Compound & Symmetry & Theory & Formation energy per atom [eV per atom] \\
\hline
orthorhombic W2Mo2Ru3Pt & Cmm2 & r2SCAN meta-GGA & -0.04 \\
monoclinic Pb5ZnSe6 & C2/m & optPBE-vdW & -0.55 \\